First-principles data

DFT-LDA predicts that Sb replacing Ca in perovskite CaMoO3 (12.5% Sb) has a density of states N(E) averaged over approximately EF ± 0.4 eV of 0.515 states/eV per atom. r2SCAN+SOC predicts that the Hf3Cu4Si2(10-10) surface (space group P-62m) (21.6 Å film) (remark: doubtful: it includes the strain energy of another functional's geometry) has a γ_surf of 2.37 J m-2.